When a (110)-oriented film of Ba2CaTeO6 (around 12 angstroms thick, outermost oxygen swapped out for selenium) is calculated with HSE06, the electron affinity χ is 3.8 eV.
We ran rMS-RPBEl on a substitutional In impurity at the Au site in BaMgAu2Ga [#119] (substituted fraction x = 1/10) (remark: doubtful: it includes the strain energy of another functional's geometry) and found that its energy of substitution is 0.8 eV.
When Ti5As2S [#55] is calculated with PET-MAD-S 1.6 (machine-learned potential), the G_VRH is 73.19 GPa, the E_VRH is 186.3 GPa, the Poisson's ratio ν_H in the Hill approximation is 0.273, the polycrystalline P-wave velocity is 6.458 km s⁻¹, the speed of sound (shear waves, polycrystal) is 3.611 km s⁻¹ and the Debye temperature (elastic) is 479.2 K.
When a substitutional N impurity at the C site (next to 5 Al) in Al4Zr2C5 [#166] (substituted fraction x = 1/15) is calculated with TM (remark: doubtful: it includes the strain energy of another functional's geometry), the energy of substitution is -3.3 eV.
When the CaSb (11-20) surface [#160] (4.8 Å thin film) is calculated with HISS, the calculated smallest direct gap is 1.114 eV.
We ran r2SCAN on the (11-20) surface of LiCaSn [P-6m2] (7.3 Å film) and found that its density of states within about 0.2 eV of the Fermi energy is 0.244 states/eV per atom.
We ran r²SCAN+rVV10 on RbGeF2Cl [P21/m] and found that its calculated widest gap in the density of states around E_F is 3.841 eV and its calculated energy gap between occupied and unoccupied states is 3.841 eV.
We ran HSE06 on a substitutional Be impurity at the Mn site (5-fold site) in manganese(II) nitride [#139] (substituted fraction x = 1/24) and found that its total spin moment per cell is 4.084 Bohr magnetons and its largest local magnetic moment (spin contribution) is 3.512 Bohr magnetons.
We ran BEEF-vdW on a neutral Nb vacancy (site 1 of 2) in TaNb4C5 [R-3m] (40-atom cell, from the pure elements) (remark: doubtful: it includes the strain energy of another functional's geometry) and found that its formation energy E_f is 4.4 eV.
We ran r²SCAN+SOC on a substitutional In impurity at the Sc site (site 3 of 3) in Sc5Ti3N8 [#166] (substituted fraction x = 1/10) (remark: doubtful: it includes the strain energy of another functional's geometry) and found that its energy of substitution is 5.6 eV.
We ran GAM on a substitutional Se impurity at the S site (next to 4 Cd) in BeCd4S5 [#82] (substituted fraction x = 1/15) and found that its calculated widest gap in the density of states around E_F is 1.698 eV and its calculated energy gap between occupied and unoccupied states is 1.698 eV.
We ran PBEsol+D3(BJ) on the Ca6Mg5Al (0 0 1) surface [#71] (8.2 Å thin film) and found that its density of states within about 0.2 eV of the Fermi energy is 0.901 states/eV per atom.
When Y3IrPd2Al3 [#189] is calculated with HSE06, the density of states within about 0.2 eV of the Fermi energy is 0.504 states/eV per atom.
When K2Ag2TiS4 [P1] is calculated with mBEEF, the median optical transition energy is 4.986 eV.
We ran HSE06 on Ge substituting for Sn in K2PbSn2Se4 [C2/m] (1 in 12) and found that its calculated widest gap in the density of states around E_F is 1.110 eV and its calculated energy gap between occupied and unoccupied states is 1.110 eV.
We ran B3LYP on Mg3Cd3Se4Te2 [#156] and found that its calculated widest gap in the density of states around E_F is 1.718 eV and its calculated energy gap between occupied and unoccupied states is 1.718 eV.
When the NbRu2Al (1 1 0) surface [#123] (6.5 Å thin film) is calculated with r²SCAN+rVV10, the density of states within about 0.2 eV of the Fermi energy is 0.707 states/eV per atom.
When a substitutional Ge impurity at the Ga site (site 1 of 3) in Y2AuZn3Ga4 [#21] (substituted fraction x = 1/12) is calculated with r2SCAN, the density of states within about 0.4 eV of the Fermi energy is 0.299 states/eV per atom.
When a substitutional Si impurity at the Cu site (next to 4 Al and 4 Cu) in beta1-Cu3Al (substituted fraction x = 1/24) is calculated with r2SCAN, the unit cell dimension a is 5.793 Å, the average distance from the dopant site to its 8 nearest neighbors is 2.528 Å and the relative variation of the volume per atom is 0.548 %.
We ran PET-OMat-S (machine-learned potential) on a substitutional Ni impurity at the Cu site in V4AuCuC2 [#187] (substituted fraction x = 1/4) and found that its energy of substitution is -0.2 eV.
We ran HSE06 on barium nitride hydride [#164] and found that its ΔE_f is -0.6 eV atom⁻¹.
When a neutral Ge vacancy (site 3 of 7) in Sn7Ge7Si2 [P3m1] (48-atom cell, from the pure elements) is calculated with r²SCAN+D3(BJ)-ATM (remark: doubtful), the formation energy E_f is 1.7 eV.
When aluminum [#139] is calculated with r2SCAN (remark: doubtful), the density of states within about 0.4 eV of the Fermi energy is 0.341 states/eV per atom.
When the Sc5CN4 (0 0 1) surface [#87] (6.7 Å thin film) is calculated with HSE06, the calculated bandgap is 0.0 eV.